Computed values

r2SCAN+rVV10 run on H/Ge(110) surface, H-covered everywhere but the reaction site, reaction SiHCl3(g) → SiHCl2* + Cl* (dissociative adsorption) at two bonded surface atoms (bare Ge and bare Ge), in-plane supercell area 1.36 nm² finished: ZPE(TS) − ZPE(adsorbed state) = -0.01 eV, zero-point energy correction to the transition-state energy relative to the separated reactants = 0.00 eV, change in the pre-reaction adsorption energy on including ZPE = 0.01 eV, zero-point vibrational energy (ZPVE) correction to the reaction energy of the product relative to the separated reactants = 0.02 eV
harmonic transition-state theory on optB88-vdW//rev-vdW-DF2 run on the reaction Hf(NH)Cl3* → HfNCl3* + H* on Hf/N-terminated HfN(100) (remark: the same calculation in rev-vdW-DF2 missed its lab check on barriers; the program warned about an electronic state) finished: log10(k_f/s⁻¹) at 200 °C = -4.9, log10(k_f/s⁻¹) at 300 °C = -1.9, log10(k_f/s⁻¹) at 400 °C = 0.3, log10 of the site-normalized backward rate constant in s⁻¹ at unit coverages, 300 °C = -0.6
a collision-limit estimate on ωB97M-V//PBE0-D3(BJ) run on gas-phase reaction Al(triaz)3 → Al(triaz)2 + triaz, triaz: 1,3-diisopropyltriazenido (remark: not checked against measurements) finished: log10 of the upper limit to the high-pressure-limit rate constant (s⁻¹) at 200 °C = -26.9, log10 of the upper limit to the high-pressure-limit rate constant (s⁻¹) at 300 °C = -18.1, log10 of the upper limit to the high-pressure-limit rate constant (s⁻¹) at 400 °C = -12.0
PBEsol run on (313) twin boundary of TiSi₂ in its C54 structure, with a the shortest axis and c the longest (remark: not checked against measurements) finished: separation work = 2.87 J/m2
r2SCAN+rVV10//rev-vdW-DF2 run on reaction hfac* + O* → CF3C(O)CC(CF3)O* + OH* on Rh(111), hfac: hexafluoroacetylacetonate (remark: not checked against measurements; the slab's lower magnetic state isn't used) finished: reaction energy with each species adsorbed separately = 0.55 eV
optB88-vdW//r2SCAN+rVV10 run on amorphous InGaZnO4 with 6.9 OH per nm², reaction [C4H9S]* + HfCl4 → Cl* + [C4H9S]HfCl3 at a full inhibitor layer of butanethiol (bound by BuSH + OH* → C4H9S* + H2O; 5.2 per nm²), less one molecule per cell,, 1.16 nm² cell (remark: not checked against measurements; from a constrained structure, not a true saddle; one patch of a glass that a learned potential made; the products lie above the transition state; the slab has a lower form; the top may be a constrained point on the way into the layer) finished: energy of the transition state with respect to the separated reactants = -0.38 eV
PBE0-D4//rev-vdW-DF2 run on solid compound Ga(C₂H₇N)H₃ (C₂H₇N denotes the species with SMILES CNC), crystal of discrete molecules packed in C2/c, 4 f.u. in the primitive cell (remark: the same calculation in rev-vdW-DF2 missed its lab check on differences between like compounds; melting and decomposition are ignored; this method overstates metal-organics' vapor pressures, on average over tenfold) finished: vapour pressure at -25 °C expressed as log₁₀(p/Pa) = -1.2, vapour pressure at 25 °C expressed as log₁₀(p/Pa) = 1.4, vapour pressure at 75 °C expressed as log₁₀(p/Pa) = 3.3, sublimation temperature T_sub at a vapour pressure of 1 mmHg = 316 K
PBEsol ΔSCF on r2SCAN+rVV10 geometries run on α-cristobalite SiO2(101) with 4.9 single silanols per nm², N atom (in C2H9N2Si; bonded to H, N and Si) of the adsorbed product of the step O-SiMe2(NMe2)* + N2H4 → O-SiMe2(NHNH2)* + HNMe2 (earlier: SiMe2(NMe2)2 binds at O-H and loses NMe2 as HNMe2), coverage 0.61 per nm² (remark: not checked against measurements; the product may have lower forms) finished: N 1s binding energy minus that of N bonded to 2 H and N in gaseous N₂H₄ = -0.94 eV
transition-state theory on optB88-vdW//r2SCAN+rVV10 run on amorphous Si3N4 with 4.3 NH2 and 4.3 NH per nm², tricarbonyl(2,3-dimethylbutadiene)ruthenium adsorbed on a full inhibitor layer of acetic acid (bound by AcOH + NH2* → C2H3O2* + NH3; 4.3 per nm²), less one molecule per cell,, 1.16 nm² cell, gas at 10 Pa (remark: not checked against measurements; one patch of a glass that a learned potential made; the slab has a lower form; with estimated vibrations) finished: log10 θ_mol,eq (fractional, non-reactive) at 250 °C = -6.2
PBEsol + non-self-consistent spin-orbit coupling run on cubic Pt (Fm-3m, no. 225), free-standing (110) nanofilm (thickness 1.11 nm), at 300 K, for charge transport in the [001] direction in a slab of 8 atomic planes (remark: not checked against measurements) finished: conductance per unit width in the ballistic limit (Fermi energy shifted by -0.2 eV) = 13.5 G₀/nm, conductance per unit width in the ballistic limit (Fermi energy shifted by -0.1 eV) = 13.0 G₀/nm, conductance per unit width in the ballistic limit (Fermi energy shifted by +0.1 eV) = 13.3 G₀/nm, conductance per unit width in the ballistic limit (Fermi energy shifted by +0.2 eV) = 12.5 G₀/nm
scalar-relativistic r2SCAN run on an isolated pair of neutral Ga and Tl atoms, lowest electronic state found, head-on collision, by centre-of-mass energy (remark: not checked against measurements) finished: minimum approach distance at an energy of 300 eV = 0.924 Å, minimum approach distance at an energy of 1000 eV = 0.681 Å, minimum approach distance at an energy of 3000 eV = 0.502 Å
r2SCAN+rVV10 on rescaled rev-vdW-DF2 geometries run on I_Sc in Al₃Sc(111) (Al/Sc-terminated, site depth 0.2 Å), I displaced from the lattice site after relaxation (remark: the same calculation in rev-vdW-DF2 missed its lab check on pure metals) finished: substitutional formation energy E_f (μ_I from gaseous HI minus 1/2 H₂, μ_Sc from bulk solid Sc) = 0.68 eV, energy of the impurity at this site relative to the same kind of site 4.9 Å deep (negative means more stable here) = -5.18 eV
one-shot HSE06 on r2SCAN+rVV10 orbitals and geometries run on free-standing (11-20)-cut membrane of corundum-structured Al₂O₃ (R-3c) comprising 6 cationic layers, hkl in the 4.8 × 4.8 × 13.0 Å cell setting, 4 H₂O/36 Å² adsorbed on each face (remark: this method missed its lab check; some molecules are loosely bound and turn easily; sensitive to the arrangement of H; the k-mesh can miss a band edge) finished: bulk-based ionization potential (IP) of the surface with higher E_vac = 7.65 eV, IE from the bulk valence band edge (lower-E_vac face) = 7.13 eV
LAK on r2SCAN geometries run on Si (Fd-3m) with Ga on 3.12% of the Si sites (1.5×10²¹ cm⁻³), periodic array of neutral dopants, at the undoped r2SCAN lattice, no spin-orbit coupling (remark: not checked against measurements) finished: relative band velocity at E_F (doped/undoped, with the dopant-array band-folding correction) = 1.01, spectral weight of the unfolded band at the Fermi surface = 78 %, fraction of the band's weight on gallium at the Fermi surface = 11 %, Fermi-surface band character from the original atom on the dopant site, before substitution = 3.1 %
RPBE//rev-vdW-DF2 run on Mo(CH3NCH2)(N(CH3)2)3 adsorbed on Si-terminated hexagonal MoSi2(10-11) (remark: the same calculation in rev-vdW-DF2 missed its lab check; some starts fell apart, so it may be short-lived) finished: reaction energy to form it from solid molybdenum and gaseous CH₄, NH₃ and H₂ = 11.26 eV
r2SCAN on HSE06 geometries run on diamond cubic Si (Fd-3m), C on Si's site next to Pt on Si's site, charge -1, spin 1/2, about Cs symmetry, nucleus: Si with 4 Si at 2.35 to 2.37 Å, 6.02 Å from the atom with the most spin, mean of 2 alike (remark: the isotropic part lacks core polarization) finished: ²⁹Si isotropic hf coupling (A_xx + A_yy + A_zz)/3 = -35.6 MHz, ²⁹Si dipolar hyperfine coupling T (A∥ = a_iso + 2T) = -3.75 MHz
r2SCAN+rVV10//rev-vdW-DF2 run on CH₃C(C)O* → CH₃CO* + C* on Ru(0001) (remark: not checked against measurements) finished: reaction energy with each species adsorbed separately = -0.19 eV
HSE06 on r2SCAN geometries run on amorphous oxide with a metal composition of In:Ga:Zn = 1:2:1, O atom (of a hydroxyl; neighbours Ga at 1.89 Å (which has 4 O), Ga at 2.19 Å (5 O); H at 0.999 Å; 1.0 Å from the defect) at an O vacancy holding two H (charge +2; as one H on metal and a hydroxyl; the missing O was bonded to 1 In, 2 Ga and 1 Zn; nearest metals Ga at 1.7 Å, Ga at 2.2 Å, In at 2.4 Å, Zn at 2.5 Å and Zn at 3.6 Å) (remark: such values missed their lab check; a learned potential made the glass) finished: C_Q(¹⁷O) = 5.43 MHz, quadrupole asymmetry parameter η = 0.52
RPBE//rev-vdW-DF2 run on reaction 2 RhCp(CO)2(g) + 11 AlH(CH3)2(g) → Rh2Al9(s) + 2 AlCp(g) + 5/2 C2H2(g) + 4 CO(g) + 2 H2(g) + 17 CH4(g) (remark: this method missed its lab check, putting depositions too far uphill) finished: electronic energy change of the reaction, ΔE = -9.89 eV, reaction free energy at 200 °C with each gas at 1 bar = -15.16 eV, reaction free energy at 300 °C with each gas at 1 bar = -16.35 eV, reaction free energy at 400 °C with each gas at 1 bar = -17.49 eV
PBEsol + transition-state theory with r2SCAN vibrations run on tetragonal Cu-Al compound CuAl₂ (I4/mcm, no. 140), exactly stoichiometric (remark: the same calculation in r2SCAN missed its lab check on diffusion in compounds; a lower path may exist) finished: E_a(Cu, ∥ c, 300 °C) for net transport, non-tracer = 1.67 eV, base-10 logarithm of the net-transport diffusion coefficient of copper along [001], as distinct from its tracer value, in cm²/s at 100 °C = -22.8, base-10 logarithm of the net-transport diffusion coefficient of copper along [001], as distinct from its tracer value, in cm²/s at 300 °C = -14.9, base-10 logarithm of the net-transport diffusion coefficient of copper along [001], as distinct from its tracer value, in cm²/s at 400 °C = -12.8
ωB97M-V without VV10//ωB97X-D3(BJ) run on gaseous GeH2(NHMe2), name: (dimethylamine)dihydridogermanium finished: dipole moment μ = 4.78 D
PBEsol run on saturated AlN(10-10) with one Al–NH₂ bond per topmost Al and one N–H bond per topmost N, band of the antisymmetric N-H stretch of weakly hydrogen-bonded NH2 bonded to Al (6 modes per cell) at the reacting site before the step N-H* + MoO2Cl2 → N-MoO2Cl* + HCl, 0.9 nm² per periodic cell finished: ⟨d⟩ of the stretching bonds = 1.024 Å
LAK ΔSCF on r2SCAN geometries run on a-InZnO (In:Zn = 1:1), In atom (with a share of the trapped electrons; neighbours O at 2.05, 2.19 and 2.21 Å; nearest metal Zn at 2.64 Å; 4.04 Å from the defect) at interstitial H (charge -1; as a hydroxyl; nearest metals Zn at 2.4 Å, Zn at 2.6 Å, Zn at 2.7 Å, Zn at 2.7 Å and Zn at 2.9 Å) (remark: not checked against measurements; a learned potential made the glass; it may ionize in a larger cell; metals trap two of the electrons, and in HSE06 such forms are almost never as stable as charge +1; includes a lasting rearrangement of the glass; without the cell's charged background, about 0.2 eV higher per unit of positive charge) finished: E_B(In 3d) − ⟨E_B(In 3d, defect-free film)⟩ = -0.47 eV
ωB97M-V//ωB97X-D3(BJ) run on reaction CHClBrI(g) → CHClBr(g) + I(g) (remark: not checked against measurements) finished: D_0 = 1.83 eV
r2SCAN ΔSCF run on a-InGaO (In:Ga = 1:1), In atom (with a share of the trapped electrons; neighbours O at 2.11 and 2.18 Å; nearest metal In at 2.83 Å; 1.76 Å from the defect) at an O vacancy holding one H (charge -1; as H on metal; the missing O was bonded to 2 In and 1 Ga; nearest metals In at 1.8 Å, In at 2.1 Å, Ga at 2.1 Å, In at 3.7 Å and Ga at 3.7 Å) (remark: not checked against measurements; a learned potential made the glass; metals trap two of the electrons, and in HSE06 such forms are almost never as stable as charge +1; without the cell's charged background, about 0.2 eV higher per unit of positive charge) finished: E_B(In 3d) − ⟨E_B(In 3d, defect-free film)⟩ = -0.31 eV
r2SCAN run on cubic titanium nitride (TiN) (Fm-3m, no. 225), Cl bound to the N vacancy (remark: not checked against measurements; the small cell strains the interstitial, raising its energy) finished: log10 of the vacancy-to-host-atom ratio at which half of the chlorine is trapped at 100 °C = -94.0, log10 of the vacancy-to-host-atom ratio at which half of the chlorine is trapped at 400 °C = -51.7, log10 of the vacancy-to-host-atom ratio at which half of the chlorine is trapped at 800 °C = -32.1
LAK on r2SCAN geometries run on a-GaZnO (Ga:Zn = 1:5), Zn atom (bonded to 4 O; 3.91 Å from the defect) at an O vacancy holding two H (charge +2; as one H on metal and a hydroxyl; the missing O was bonded to 4 Zn; nearest metals Zn at 2.1 Å, Zn at 2.2 Å, Zn at 2.3 Å, Zn at 2.8 Å and Zn at 3.7 Å) (remark: such values missed their lab check; a learned potential made the glass) finished: nuclear quadrupole coupling constant C_Q of ⁶⁷Zn = 20.8 MHz
ωB97M-V//ωB97X-D3(BJ) run on gaseous FCN, name: cyanogen fluoride finished: change in cation energy upon geometry optimization from the neutral structure = -0.34 eV
rev-vdW-DF2//r2SCAN+rVV10 run on originally adsorbate-free NiSi(010) (space group setting Pnma, shortest cell edge b) after an uptake of 0.9 H atoms/nm², reaction H(g) → H(surface), 1.13 nm² slab cell (remark: not checked against measurements; the starting surface has a lower form) finished: average reaction energy from zero to this coverage = -2.96 eV
rev-vdW-DF2 run on the reaction SiN(C(CH3)(NCH3))(CH3)* → Me-amd* + Si* on Cu(111), Me-amd: N,N'-dimethylacetamidinate (remark: not checked against measurements) finished: reaction energy with each species adsorbed separately = 0.51 eV
r2SCAN-D4//ωB97X-D3(BJ) run on Mo(C₂H₄)(CO)₃⁻ + CO channel of dissociative attachment to Mo(C₂H₄)(CO)₄ in the gas phase (remark: not checked against measurements) finished: thermochemical onset at 0 K = 0.01 eV
HSE06 run on cation-deficient wurtzite Al₀.₇₅Sc₀.₂₅N with 4.17% of cation sites vacant to compensate Si on 12.5% of cation sites, zero stress, one Al₂₈Sc₁₂Si₆N₄₈ special quasirandom structure (SQS) (remark: the same calculation in r2SCAN+rVV10 missed its lab check) finished: thickness-extensional coupling factor squared, k_t² = 15.3 %